Computed values

Q: What does r²SCAN give for C replacing O in quartz (silicon dioxide) in P3221 (lowest formation energy configuration for each q) (remark: the supercell may bias an open shell's anisotropy; not checked against measurements)?
A: The minimum principal component of the elastic dipole tensor for q = 0 (positive = expansive) is -0.1 eV, the second-largest principal component of the elastic dipole tensor for charge state 0 (positive if the defect expands the lattice) is 1.1 eV and the highest principal component of the elastic dipole tensor, P_max (charge state 0, positive for expansion of the host) is 7.0 eV.

Q: What does r²SCAN give for the Ga–In complex (Ga_Si–In_Si) in diamond cubic silicon (lowest formation energy configuration for each q)?
A: The lowest of the three principal elastic dipole components, charge -1, Fermi level pinned to the VBM (positive = lattice dilation) is 3.4 eV, the P_2 (principal elastic dipole components ordered P_1 ≤ P_2 ≤ P_3, positive = expansive), q = -1, E_F = E_VBM is 11.2 eV and the P_max(q = -1, E_F = E_VBM), largest eigenvalue of the elastic dipole tensor (positive = expansion) is 11.2 eV.

Q: What does HSE give for the Ge–O complex (Ge_Al–O_N) in wurtzite aluminum nitride (lowest formation energy configuration for each q) (remark: not checked against measurements)?
A: The minimum principal component of the elastic dipole tensor for q = 0 (positive = expansive) is 3.2 eV, the second-largest principal component of the elastic dipole tensor for charge state 0 (positive if the defect expands the lattice) is 3.3 eV and the highest principal component of the elastic dipole tensor, P_max (charge state 0, positive for expansion of the host) is 15.5 eV.

Task: estimate the DD-r2SCAN result for Fe replacing Si in 4H-silicon carbide in P63mc (lowest formation energy configuration for each q) (remark: not checked against measurements).
Answer: minimum principal component of the elastic dipole tensor for q = 0 (positive = expansive) 0.0 eV, second-largest principal component of the elastic dipole tensor for charge state 0 (positive if the defect expands the lattice) 7.4 eV and highest principal component of the elastic dipole tensor, P_max (charge state 0, positive for expansion of the host) 7.5 eV

Q: What does HSE give for Ta replacing Hf in monoclinic hafnia (lowest formation energy configuration for each q) (remark: the supercell may bias an open shell's anisotropy; not checked against measurements)?
A: The lowest of the three principal elastic dipole components, charge -1, Fermi level pinned to the VBM (positive = lattice dilation) is -2.1 eV, the P_2 (principal elastic dipole components ordered P_1 ≤ P_2 ≤ P_3, positive = expansive), q = -1, E_F = E_VBM is -0.5 eV and the P_max(q = -1, E_F = E_VBM), largest eigenvalue of the elastic dipole tensor (positive = expansion) is 5.0 eV.

Task: estimate the DD-r2SCAN result for Cr replacing Si in β-silicon nitride in P63/m (lowest formation energy configuration for each q) (remark: the supercell may bias an open shell's anisotropy; not checked against measurements).
Answer: lowest of the three principal elastic dipole components, charge -2, Fermi level pinned to the VBM (positive = lattice dilation) 13.5 eV, P_2 (principal elastic dipole components ordered P_1 ≤ P_2 ≤ P_3, positive = expansive), q = -2, E_F = E_VBM 22.4 eV and P_max(q = -2, E_F = E_VBM), largest eigenvalue of the elastic dipole tensor (positive = expansion) 23.0 eV

Q: What does HSE give for a N-on-Ga antisite defect in wurtzite gallium(III) nitride in P63mc (lowest formation energy configuration for each q) (remark: not checked against measurements)?
A: The lowest of the three principal elastic dipole components, charge +2, Fermi level pinned to the VBM (positive = lattice dilation) is -8.1 eV, the P_2 (principal elastic dipole components ordered P_1 ≤ P_2 ≤ P_3, positive = expansive), q = +2, E_F = E_VBM is -3.4 eV and the P_max(q = +2, E_F = E_VBM), largest eigenvalue of the elastic dipole tensor (positive = expansion) is 13.4 eV.

Q: What does HSE give for P replacing O in α-aluminum oxide in R-3c (lowest formation energy configuration for each q) (remark: the supercell may bias an open shell's anisotropy; not checked against measurements)?
A: The minimum principal component of the elastic dipole tensor for q = 0 (positive = expansive) is 15.3 eV, the second-largest principal component of the elastic dipole tensor for charge state 0 (positive if the defect expands the lattice) is 27.9 eV and the highest principal component of the elastic dipole tensor, P_max (charge state 0, positive for expansion of the host) is 36.8 eV.